Calculated properties

Compound; Functional; Remark; Nearest-neighbor Zr-Zr distance (shortest) [Å]
(21-33) twin boundary of HCP Zr; r2SCAN; may depend on the cell's size; 2.92